Simulation summary

Calculations on bis(acetylacetonato)dioxomolybdenum adsorbed on a full inhibitor layer of (dimethylamino)trimethylsilane (bound by SiMe3(NMe2) → SiC5H14N* + ½ H2; 2.0 per nm²) on bare W(110) (1.48 nm² cell) with transition-state theory on rev-vdW-DF2//r²SCAN+rVV10 (remark: not checked against measurements; the inhibitors move aside, over an unknown barrier; with estimated vibrations) yield an Arrhenius parameter E_a of molecular desorption at 250 °C of 2.23 eV, a base-10 logarithm of the rate constant for desorption of the intact molecule in s⁻¹ at 150 °C of -3.7, a base-10 logarithm of the rate constant for desorption of the intact molecule in s⁻¹ at 250 °C of 1.4 and a base-10 logarithm of the rate constant for desorption of the intact molecule in s⁻¹ at 350 °C of 4.8.

With transition-state theory on HSE06-D3(BJ)//r²SCAN+rVV10, we obtain for bis(cyclopentadienyl)ruthenium adsorbed on dried amorphous SiO2, with strained, exposed Si and 1.4 free OH per nm² (1.45 nm² cell, gas at 10 Pa) (remark: not checked against measurements; one patch of a glass that a learned potential made; the slab has a lower form) a lg θ_eq for molecular adsorption at 250 °C, with no reactions considered of -4.7.

Calculations on the reaction Cl* + Hf(OtBu)4 → OtBu* + HfCl(OtBu)3 (Hf(OtBu)4 = tetrakis(tert-butoxo)hafnium) on chlorinated (1̄11) face of monoclinic-phase HfO₂ with 2.3 singly coordinated and 6.9 bridging Cl ligands per nm² (1.31 nm² surface unit cell, gas-phase pressure of 10 Pa) with transition-state theory on ωB97M-V//r²SCAN+rVV10 (remark: not checked against measurements; includes the strain of a crowded layer) yield a log10(k_des/s⁻¹) of the gaseous product at 250 °C of 12.0.

Calculations on the reaction O-H* + HfCp2Cl2 → O-Hf(C5H5)2Cl* + HCl (HfCp2Cl2 = dichlorobis(cyclopentadienyl)hafnium) on Ru(0001) surface covered by disordered RuO₂ with 3.8 OH/nm² (Ru native-oxide model) (1.57 nm² supercell) with RPBE//r²SCAN+rVV10 (remark: r2SCAN+rVV10 missed its lab check on barriers; a lower path may exist; includes a rearrangement of the surface; its electronic state is in doubt; one patch of a glass that a learned potential made) yield a transition-state energy relative to the adsorbed state of 0.73 eV.

With r²SCAN+rVV10, we obtain for bis(ethylcyclopentadienyl)ruthenium adsorbed on a full inhibitor layer of diethyl disulfide (bound by Et2S2 → 2 C2H5S*; 2.8 per nm²) on clean (100)-oriented TiN surface (1.78 nm² supercell) (remark: not checked against measurements; its electronic state is in doubt) a molecular adsorption energy (negative if bound) of -0.66 eV.

With transition-state theory on optB88-vdW//r²SCAN+rVV10, we obtain for the reaction Ru(acac)2(CO)2 → Ru(acac)2(CO)* + CO* (Ru(acac)2(CO)2 = bis(acetylacetonato)dicarbonylruthenium) at a full inhibitor layer of acetylacetone (enol) (bound by Hacac → C5H7O2* + ½ H2; 2.5 per nm²) on clean ruthenium (0001) surface (1.57 nm² surface unit cell, gas-phase pressure of 10 Pa) (remark: not checked against measurements; a higher saddle may lie on the way; from a constrained structure, not a true saddle; other bonds change too; the product can fall back, so it assumes a further step that takes 1 s; with estimated vibrations) a log10 of the net rate per site in s⁻¹ at 150 °C, for this reaction in the absence of competing ones of -18.1, a log10 of the net rate per site in s⁻¹ at 250 °C, for this reaction in the absence of competing ones of -17.7 and a log10 of the net rate per site in s⁻¹ at 350 °C, for this reaction in the absence of competing ones of -17.3.

With optB88-vdW//r²SCAN+rVV10, we obtain for the reaction [C5H4N]H* + MoCl5 → [C5H4N]MoCl4* + HCl at a full inhibitor layer of pyridine (bound by pyridine → C5H4N* + H*; 2.0 per nm²), less one molecule per cell, on a-MoO₃ surface (4.1 OH nm⁻²) representing the native oxide of molybdenum (1.46 nm² supercell) (remark: not checked against measurements; one patch of a glass that a learned potential made) a reaction energy with the products still adsorbed, referenced to the separated reactants of -0.07 eV and an overall energy change of reaction from isolated reactants to isolated products of 0.59 eV.

With transition-state theory on optB88-vdW//r²SCAN+rVV10, we obtain for the reaction [C6H5N]H* + MoO2(acac)2 → [C6H5N]MoO2(acac)* + Hacac (MoO2(acac)2 = bis(acetylacetonato)dioxomolybdenum) at a full inhibitor layer of aniline (bound by aniline + OH* → C6H6N* + H2O; 4.5 per nm²) on amorphous Al2O3 with 7.2 OH per nm² (1.11 nm² cell, gas at 10 Pa) (remark: not checked against measurements; from a constrained structure, not a true saddle; one patch of a glass that a learned potential made; the slab has a lower form; with estimated vibrations) a log10 of the reactive uptake coefficient at 250 °C of -44.5.

Calculations on the reaction Mo(CO)6 → Mo(CO)5* + CO* at a full inhibitor layer of butanethiol (bound by BuSH → C4H9S* + ½ H2; 5.9 per nm²) on clean molybdenum (110) surface (1.54 nm² surface unit cell, gas-phase pressure of 10 Pa) with transition-state theory on rev-vdW-DF2//r²SCAN+rVV10 (remark: not checked against measurements; a higher saddle may lie on the way; from a constrained structure, not a true saddle; other bonds change too; the inhibitors move aside, over an unknown barrier; the top is only an upper limit; the top may be a constrained point on the way into the layer; with estimated vibrations) yield a lg(k_rev/s⁻¹), T = 250 °C of -7.2.

Calculations on the reaction O-H* + RuO4 → O-RuO3(OH)* on amorphous InGaZnO₄ with 6.9 OH/nm² (1.16 nm² surface unit cell, gas-phase pressure of 10 Pa) with transition-state theory on r²SCAN+rVV10 (remark: this method missed its lab check on sticking probabilities; one patch of a glass that a learned potential made; the product can fall back, so it assumes a further step that takes 1 s; the slab has a lower form; with estimated vibrations) yield a log10 of the net rate per site in s⁻¹ at 150 °C, for this reaction in the absence of competing ones of -11.8, a log10 of the net rate per site in s⁻¹ at 250 °C, for this reaction in the absence of competing ones of -12.0, a log10 of the net rate per site in s⁻¹ at 350 °C, for this reaction in the absence of competing ones of -12.1 and a log10 of the net rate per site in s⁻¹ at 450 °C, for this reaction in the absence of competing ones of -12.2.

With transition-state theory on HSE06-D3(BJ)//r²SCAN+rVV10, we obtain for the reaction O-H* + MoCl5 → O-MoCl4* + HCl at a full inhibitor layer of ethanol (bound by EtOH + OH* → C2H5O* + H2O; 4.5 per nm²), less one molecule per cell, on hydroxylated (1̄11) surface of monoclinic ZrO₂, with 4.5 bridging OH groups per nm² (1.33 nm² surface unit cell, gas-phase pressure of 10 Pa) (remark: not checked against measurements; with estimated vibrations) a log10 of the net rate per site in s⁻¹ at 250 °C, for this reaction in the absence of competing ones of 4.1, a log10 of the net rate per site in s⁻¹ at 400 °C, for this reaction in the absence of competing ones of 4.1 and a log10 of the net rate per site in s⁻¹ at 550 °C, for this reaction in the absence of competing ones of 4.0.

Calculations on the reaction Si3H8 → SiH2(SiH3)* + SiH3* on bare (100)-oriented Si₀.₅Ge₀.₅ surface reconstructed into a p(2×2) pattern of tilted dimers (1.22 nm² surface unit cell, gas-phase pressure of 10 Pa) with transition-state theory on rev-vdW-DF2//r²SCAN+rVV10 (remark: this method missed its lab check on sticking probabilities; a higher saddle may lie on the way; a lower path may exist; an unconfirmed saddle; one random arrangement of the alloy; with estimated vibrations) yield a log10 of the rate constant from the adsorbed state in s⁻¹ at 250 °C of 8.7.

With r²SCAN+rVV10, we obtain for tetrakis(ethylmethylamido)hafnium adsorbed on H–Si(110) (every top-layer Si singly H-terminated) (1.25 nm² supercell) (remark: crowded by its periodic images) a μ_cell(after adsorption) − μ_cell(before adsorption), positive for the positive end outward of 0.14 e Å, a zero-point energy (ZPE) contribution to the adsorption energy of 0.01 eV and a harmonic ΔS of adsorption at 250 °C and 1 bar of -212 J/(mol K).

With optB88-vdW//r²SCAN+rVV10, we obtain for the reaction Ru(tmm)(CO)3 → Ru(tmm)(CO)2* + CO* (Ru(tmm)(CO)3 = tricarbonyl(trimethylenemethane)ruthenium) at a full inhibitor layer of butanoic acid (bound by nPrCOOH → C4H7O2* + ½ H2; 6.1 per nm²) on clean copper (111) surface (1.48 nm² supercell) (remark: not checked against measurements; a higher saddle may lie on the way; a surface atom is drawn up, over an unknown barrier; an unconfirmed saddle; the inhibitors move aside, over an unknown barrier) a transition-state energy referenced to the reactants at infinite separation of 2.27 eV, a transition-state energy relative to the adsorbed state of 2.81 eV and a TS energy on the inhibited surface relative to that on the uninhibited surface, each at its best site of 2.31 eV.

Calculations on the reaction C2H5O* + H2O → EtOH + OH* at a full inhibitor layer of ethanol (bound by EtOH + OH* → C2H5O* + H2O; 5.6 per nm²) on model native oxide of Cu: Cu₂O(100), bridging OH coverage 5.6 per nm² (1.43 nm² surface unit cell, gas-phase pressure of 10 Pa) with transition-state theory on optB88-vdW//r²SCAN+rVV10 (remark: r2SCAN+rVV10 missed its lab check on layers' densities and losses) yield an Arrhenius activation energy E_a with the adsorbed state as initial state, T = 250 °C of 0.80 eV, a log10 of the rate constant from the adsorbed state in s⁻¹ at 250 °C of 4.2, a lg(k_rev/s⁻¹), T = 250 °C of 9.6 and a log10 of the reactive uptake coefficient at 250 °C of -10.8.

With r²SCAN+rVV10, we obtain for the reaction Hf(NMe2)4 → C8H23HfN4* + H* (by C-H scission, on the surface's metal atoms; Hf(NMe2)4 = tetrakis(dimethylamido)hafnium) at a full inhibitor layer of bis(dimethylamino)dimethylsilane (bound by SiMe2(NMe2)2 → SiC4H12N* + C2H6N*; 1.3 per nm²), less one molecule per cell, on bare cubic TaN(100), distorted (1.54 nm² supercell) (remark: not checked against measurements; the ideal slab's distortion is peculiar to this cell) a transition-state energy relative to the adsorbed state of 0.17 eV.